Calculated properties

reaction NiCl(NH2)(g) → NiCl(g) + NH2(g); CCSD(T)//ωB97X-D3(BJ) (remark: not checked against measurements); bond dissociation energy at 0 K 3.29 eV
bare amorphous InGaZnO4 substrate, surface Ga atom (bonded to 4 O; 1.2 Å below the surface's top heavy atom; one of 4 alike); r2SCAN ΔSCF on r2SCAN+rVV10 geometries (remark: its lab check passed, but had no case like this; one small patch, and a learned potential made the glass; its calibration, in a metal, may not carry over); core-level Ga 2p3/2 binding energy (from the vacuum level, calibrated to one measured line) 1123.17 eV
OH_ad on the Si termination of tetragonal MoSi2(112) already bearing O adatoms at an areal density of 12.1 nm⁻², cell cross-section 1.24 nm^2; RPBE//rev-vdW-DF2 (remark: the same calculation in rev-vdW-DF2 missed its lab check on clean surfaces; the surface itself rearranges; the layer rearranges into a higher form than its reference, and a lower one may exist; the layer has a lower arrangement that the search missed; may include a further rebuilding of the surface); formation energy (against H2O(g) and H2(g)) -1.36 eV; change in adsorption energy from the clean surface (positive if weaker) -0.27 eV
amorphous In-Ga-Zn oxide (In:Ga:Zn = 2:2:1), O atom (bonded to 2 Ga and 1 Zn at 1.82 to 1.97 Å), defect-free, quenched sample 2; HSE06 on r2SCAN geometries (remark: such values missed their lab check; a learned potential made the glass); quadrupole coupling C_Q of ¹⁷O 5.42 MHz
gaseous TaF(NH2), name: amidofluorotantalum; PBE0-D3(BJ)//ωB97X-D3(BJ) (remark: a ground state's spin is unsure); electronic energy of the quartet relative to the doublet -0.08 eV
intralayer interstitial B in free-standing monolayer MoTe2 (2H phase); dielectric-dependent range-separated hybrid r2SCAN; most stable charge with Fermi level in mid gap 0.00 e; highest stable charge 1 e; lowest stable charge -1 e
gaseous MnCl(CO)4⁻, doublet, anion of: tetracarbonylchloromanganese; ωB97X-D3(BJ); Mn-Cl distance 2.351 Å; shortest Mn-C distance (center to ligand) 1.791 Å; longest Mn-C distance (center to ligand) 1.845 Å; smallest C-Mn-C angle 91 degrees; largest C-Mn-C angle 175 degrees; smallest C-Mn-Cl angle 88 degrees
α-As2Te3, C in an interstitial position (C(i)); r2SCAN+rVV10 with HSE06 band edges (remark: a charge may not be stable; a lower state may be missing; this method missed its lab check on levels); zero phonon line (electron capture at charge +2) 0.47 eV
gas-phase electron-impact dissociative ionization BeCl + e⁻ → Cl⁺ + Be + 2e⁻; CCSD(T)//ωB97X-D3(BJ) (remark: not checked against measurements); thermochemical threshold energy at 0 K 16.74 eV
amorphous In-Ga-Zn oxide (In:Ga:Zn = 5:1:6), O atom (bonded to 2 In and 1 Ga; 3.18 Å from the defect) at an O vacancy holding one H (charge -1; as H on metal; the missing O was bonded to 1 In, 1 Ga and 1 Zn; nearest metals In at 1.7 Å, In at 2.0 Å, In at 2.3 Å, Zn at 2.3 Å and Zn at 3.7 Å); DFT-r2SCAN (remark: not checked against measurements; a learned potential made the glass; the structure isn't a minimum in HSE06; metals trap two of the electrons, and in HSE06 such forms are almost never as stable as charge +1; without the cell's charged background, about 0.2 eV higher per unit of positive charge; with the core hole its sign may differ); initial-state O 1s binding-energy shift (relative to its element's mean in the defect-free film) -0.15 eV; initial-state O 1s binding-energy shift (relative to the same atom without the defect) -0.06 eV
amorphous MoO3 slab with a surface OH density of 4.1 per nm², modeling the native oxide on molybdenum, full inhibitor layer of trimethoxy(propyl)silane (bound by Si(nPr)(OMe)3 → SiC5H13O2* + CH3O*), 1.46 nm² surface unit cell, packing density 1.4 molecules/nm²; r2SCAN+rVV10 (remark: this method missed its lab check on layers' densities and losses; not fully relaxed; one patch of a glass that a learned potential made; the reference surface relaxed to a lower form); mean reaction energy per molecule -1.12 eV; reaction energy of putting back the most weakly held molecule -1.35 eV
bare Mo(110) slab, reaction MoO2Cl2 → MoO2Cl* + Cl* at a full inhibitor layer of isopropanol (bound by iPrOH → C3H7O* + ½ H2; 3.9 per nm²), less one molecule per cell,, simulation cell cross-section 1.54 nm²; r2SCAN+rVV10 (remark: not checked against measurements); reaction energy (from the separated reactants to the adsorbed products) -5.23 eV
a 2-atom Mo cluster on Al(111), lowest form found, unreacted with the surface; RPBE (remark: the same calculation in r2SCAN+rVV10 missed its lab check; rests on an intact structure that is metastable against reacting with the surface); binding energy per atom against isolated adatoms (positive if bound) 0.90 eV; energy to detach one atom as an isolated adatom 1.81 eV; energy per atom relative to the bulk metal 2.09 eV; binding energy per atom against free atoms (positive if bound) 3.56 eV
wurtzite-structure GaN with 8.33% of its cation sites occupied by Sc, (0001) epitaxial film, -1% biaxial strain, alloy modeled by one Ga44Sc4N48 SQS, polarization reversal of 48 formula units along the lowest path found without constraints; HSE06 on r2SCAN+rVV10 geometries; computed band gap (at the transition state) 3.37 eV
alpha-Al2O3, Sb substitutional on Al (Sb(Al)), q = -2; DFT-r2SCAN; Bader charge of O (mean over 3 atoms 2.1 Å from the defect's centre) -1.60 e; Bader charge of Al (one atom 2.7 Å from the defect's centre) 2.46 e; Bader charge of O (mean over 3 atoms 2.8 Å from the defect's centre) -1.65 e; Bader charge of O (mean over 3 atoms 2.9 Å from the defect's centre) -1.70 e; Bader charge of Al (mean over 5 atoms 3.0 Å from the defect's centre) 2.51 e; Bader charge of Al (one atom 3.2 Å from the defect's centre) 2.52 e
SiO2/relaxed Si0.75Ge0.25(001), O atom (bonded to 2 Si at 1.60 Å with an angle of 144°; 6.0 Å into the amorphous SiO2 from the interface) in a stack; HSE06 ΔSCF (remark: atoms' shifts narrowly missed their lab check; one small model of the interface; the alloy is an ordered stand-in); core-level O 1s binding-energy shift (relative to the mean line inside the amorphous SiO2) -0.06 eV
V_O with added F near the a-SiO2/a-InGaZnO4 interface, 6.4 Å deep in a-InGaZnO4, measured from interface 1; HISS (remark: one site in one model; a nearby site is lower; a lower state of another sort isn't counted; a lower structure may be missing; not checked against measurements); binding energy (positive if bound) relative to a free F atom (Fermi level at the VBM of amorphous InGaZnO4) 2.44 eV; binding energy (positive if bound) relative to a free F atom (Fermi level at mid-gap of amorphous InGaZnO4) 4.22 eV
clean (100) surface of NiO, reaction Ni* + H(Me2amd)(g) → Ni(Me2amd)* + H* (on O) (Me2amd = N,N'-dimethylacetamidinate) at a top Ni atom (originally bonded to 5 O), 1.38 nm^2 surface supercell; RPBE//r2SCAN+rVV10 (remark: not checked against measurements); reaction energy of the ligand's uptake 0.19 eV
bare Cu(111) versus β-Si3N4(0001) with 6.0 OH and 6.0 NH per nm², initial uptake of HfCl4 after the inhibitor bis(dimethylamino)dimethylsilane (100 Pa; a full layer wherever it stays), precursor at 10 Pa; transition-state theory on r2SCAN+rVV10 (no better than guessing on published processes) (remark: this method missed its lab check on sticking probabilities; first steps on ideal surfaces, not a film's selectivity; the limits are for a further step that takes 1 s or no time; the slab has a lower form; this approach missed its lab check on selectivity; uptake on hydroxylated Si3N4 may be too low); lower limit of log10 of the uptake rate on Cu(111) over that on hydroxylated Si3N4 (150 °C) 8.7; lower limit of log10 of the uptake rate on Cu(111) over that on hydroxylated Si3N4 (250 °C) 4.9; lower limit of log10 of the uptake rate on Cu(111) over that on hydroxylated Si3N4 (350 °C) 2.4; upper limit of log10 of the uptake rate on Cu(111) over that on hydroxylated Si3N4 (150 °C) 11.7; upper limit of log10 of the uptake rate on Cu(111) over that on hydroxylated Si3N4 (250 °C) 10.5; upper limit of log10 of the uptake rate on Cu(111) over that on hydroxylated Si3N4 (350 °C) 9.6
gas-phase electron-impact dissociative ionization In(OSiH3) + e⁻ → In⁺ + SiH3O + 2e⁻; ωB97M-V//ωB97X-D3(BJ) (remark: not checked against measurements); thermochemical threshold energy at 0 K 10.14 eV
Σ11 (113)[1-10] symmetric tilt grain boundary in fcc Ir, pulled along its normal at 0 K with the lateral lattice held, 22-site bicrystal 2.7 Å across at its narrowest with boundaries 13 Å apart; DFT-r2SCAN (remark: not checked against measurements); change in the ideal tensile strength from the perfect crystal's (that being pulled the same way in its smallest cell) -29.5 %
α-quartz SiO2 [P3221], C on O's site next to P on Si's site, charge +1, spin 1, about C1 symmetry, nucleus: O with 1 P at 1.53 Å and 1 Si at 1.68 Å, 2.65 Å from the atom with the most spin; PBEsol on HSE06 geometries; isotropic ¹⁷O hyperfine coupling a -1.21 MHz; axial ¹⁷O hyperfine coupling b (A∥ = a + 2b) -2.93 MHz; quadrupole coupling eQVzz/h of ¹⁷O -6.68 MHz; net spin on the atom (in its Voronoi cell) 0.044 electrons
SiO2 on Si(001), O atom (bonded to 2 Si at 1.61 to 1.64 Å with an angle of 152°; 2.1 Å from the defect's centre; 0.9 Å into the amorphous SiO2 from the interface) at an O vacancy (charge 0; 0.3 Å into the Si from the interface) in a stack; HSE06 ΔSCF (remark: atoms' shifts narrowly missed their lab check; one small model of the interface); core-level O 1s binding-energy shift (relative to the same atom without the defect) -0.13 eV
gas-phase reaction SiH2(CH3)2 → Si(CH3)2 + H2; transition-state theory on CCSD(T)//PBE0-D3(BJ) with Lindemann falloff (remark: the same calculation in ωB97M-V missed its lab check on main-group rates); log10 of the rate constant in s⁻¹ (300 °C, in 100 Pa of N2) -11.8
Rh(CH2CHCH2)(CO)2* fragmentation step giving Rh(CH2CHCH2)(CO)* + CO* on an Rh(111) slab; harmonic transition-state theory on rev-vdW-DF2 (remark: this method missed its lab check on barriers); log10 of the forward rate constant in s⁻¹ (200 °C) 10.7; log10 of the forward rate constant in s⁻¹ (300 °C) 11.1; log10 of the forward rate constant in s⁻¹ (400 °C) 11.5; log10 of the backward rate constant in s⁻¹ (300 °C, per site at unit coverages) 9.7; log10 of the reaction probability per collision from the gas (300 °C) 0.0
Si(100)-(2×1):H surface (one H per dimer atom) after substitution of F for H at 1.7 sites/nm², recoil ejection of SiF from the surface, individual trajectory after a 8.683 eV surface-normal kick toward the vacuum on SiF as a whole, linked to the slab by 3 Si–Si bonds, its Si located 1.51 Å below the uppermost atom, 1.18 nm² cell at 0 K; r2SCAN molecular dynamics; rise of the SiF (at 8.8 fs) 0.51 Å; rise of the SiF (at 19.3 fs) 1.06 Å; rise of the SiF (at 29.8 fs) 1.50 Å; rise of the SiF (at 44.8 fs) 2.03 Å; rise of the SiF (at 61.3 fs) 2.54 Å; rise of the SiF (at 79.3 fs) 3.02 Å
amorphous 1:3:2 indium-gallium-zinc oxide, O atom (bonded to 1 In, 1 Ga and 1 Zn; 2.57 Å from the defect) at an O vacancy holding one H (charge +1; as H on metal; the missing O was bonded to 1 In, 1 Ga and 2 Zn; nearest metals Ga at 1.8 Å, Zn at 1.9 Å, In at 2.4 Å, Zn at 2.6 Å and Ga at 3.6 Å); DFT-r2SCAN (remark: such values missed their lab check; a learned potential made the glass); quadrupole coupling C_Q of ¹⁷O 5.60 MHz; field-gradient asymmetry η 0.21
the gas-phase reaction SiMe(NMe2)3 + NH3 → Si(NH2)(NMe2)3 + CH4; PBE0-D3(BJ); reaction enthalpy at 298 K -63.4 kJ/mol; reaction entropy at 298 K and 1 bar -6 J/(mol K)
gas-phase dissociation Sc(vinyl)Cl2 → ScCl2 + C2H3; B2GP-PLYP-D3(BJ)//ωB97X-D3(BJ) (remark: not checked against measurements); bond dissociation energy at 0 K 3.70 eV
gas-phase reaction Rh(EtCp)(chd) → Rh(EtCp) + chd, chd: 1,3-cyclohexadiene; ωB97M-V//PBE0-D3(BJ) (remark: not checked against measurements; unsure, as CCSD(T) disagrees); bond dissociation enthalpy at 298 K 312.5 kJ/mol; Gibbs energy of reaction at 298 K and 1 bar 247 kJ/mol; Gibbs energy of reaction at 500 K and 1 bar 201 kJ/mol; Gibbs energy of reaction at 700 K and 1 bar 156 kJ/mol
an isolated pair of neutral Nb and Re atoms, lowest electronic state found, relative to the separate atoms; scalar-relativistic ωB97M-V (remark: not checked against measurements; lacks spin-orbit coupling, which matters here); interaction energy (1.1 Å apart) 129.6 eV; interaction energy (1.2 Å apart) 76.15 eV; interaction energy (1.3 Å apart) 43.36 eV; interaction energy (1.4 Å apart) 23.24 eV; interaction energy (1.5 Å apart) 11.09 eV; interaction energy (1.6 Å apart) 4.009 eV
pair of neutral K and Rh atoms in vacuum, lowest-energy electronic solution found; scalar-relativistic r2SCAN; energy of the next electron configuration found above the lowest (2.2 Å apart) 0.22 eV